Simulation summary

AlHCl* dissociation to AlH* + Cl* at the (0001) surface of ruthenium
functional: r2SCAN+rVV10//rev-vdW-DF2
remark: this method puts whole depositions too far uphill
reaction energy at infinite separation of the adsorbed species: 0.23 eV

CH4* dissociation to CH3* + H* at the (111) surface of copper
functional: r2SCAN+rVV10//rev-vdW-DF2
remark: not checked against measurements
reaction energy at infinite separation of the adsorbed species: 0.45 eV

methylated a-SiO2 (SiOCH model) with 2.8 Si-CH3 and 1.4 OH per nm², reaction O-H* + AlMe3 → O-AlMe2* + CH4 (AlMe3 = trimethylaluminium), supercell area of 1.45 nm²
functional: optB88-vdW//r2SCAN+rVV10
remark: not checked against measurements; one patch of a glass that a learned potential made; the slab may have a lower form
ΔEr for forming the adsorbed products from the non-interacting reactants: -2.40 eV
energy of the separated products relative to the separated reactants: -2.23 eV
energy of desorption of the volatile product: 0.18 eV

(CH3)3CN* dissociation to CH3C(CH2)(CH3)N* + H* at the (111) surface of molybdenum
functional: RPBE//rev-vdW-DF2
remark: not checked against measurements
reaction energy at infinite separation of the adsorbed species: -0.01 eV

CH2NH2* dissociation to CHNH2* + H* at the (111) surface of rhodium
functional: r2SCAN+rVV10//rev-vdW-DF2
remark: not checked against measurements; the slab's lower magnetic state isn't used
reaction energy at infinite separation of the adsorbed species: -0.18 eV

amorphous Al2O3 film surface with an areal OH density of 7.2/nm², reaction Mo(CO)6 → Mo(CO)5* + CO at a full inhibitor layer of butylamine (bound by BuNH2 + OH* → C4H10N* + H2O; 3.6 per nm²), less one molecule per cell,, supercell area of 1.11 nm²
functional: rev-vdW-DF2//r2SCAN+rVV10
remark: not checked against measurements; one patch of a glass that a learned potential made; the separated products may be too high; the slab has a lower form
energy of the separated products relative to the separated reactants: 0.89 eV

reaction Ir(EtCp)* + O* → Ir(cyclo[C(CHCH3)CHCHCHCH])* + OH* on Ir(211)
functional: rev-vdW-DF2
remark: this method puts whole depositions too far uphill
reaction energy at infinite separation of the adsorbed species: -0.61 eV

otherwise clean Si(001)-2×1, reaction PH* → P* + H* (decomposition of an adsorbed fragment; the group's H moves to a surface Si atom that is two bonds from its site) bridging the two atoms of one dimer (Si and Si), 2.36 nm² cell
functional: r2SCAN+rVV10
remark: not checked against measurements; the path was followed in a higher electronic state
ΔE_rxn: -0.05 eV

W(110) (clean surface), reaction Zr(NMe2)4 → C8H23N4Zr* + H* (by C-H scission; Zr(NMe2)4 = tetrakis(dimethylamido)zirconium) at a full inhibitor layer of (dimethylamino)trimethylsilane (bound by SiMe3(NMe2) → SiC5H14N* + ½ H2; 2.0 per nm²), supercell area of 1.48 nm²
functional: r2SCAN+rVV10
remark: not checked against measurements; a product has no bond to the surface, and might desorb; the inhibitors move aside, over an unknown barrier
ΔEr for forming the adsorbed products from the non-interacting reactants: 0.13 eV

reaction SiCH3* → CH3* + Si* on Si-terminated hexagonal MoSi2(10-11)
functional: RPBE//rev-vdW-DF2
remark: not checked against measurements
reaction energy at infinite separation of the adsorbed species: 0.14 eV

hydroxylated m-HfO2(001), OH_br density = 7.6 nm⁻² (br = bridging), reaction O-H* + O-Hf(NMe2)3* → (O)2Hf(NMe2)2* + HNMe2 (later ligand exchange; following O-H* + Hf(NMe2)4 → O-Hf(NMe2)3* + HNMe2; the grafted Hf is bonded to two O and one OH of the surface), surface supercell of 1.06 nm²
functional: RPBE//r2SCAN+rVV10
remark: not checked against measurements
ΔE_rxn (separated products): -0.58 eV
reaction energy to the adsorbed products, before desorption: -0.73 eV
energy required to desorb the gaseous product: 0.15 eV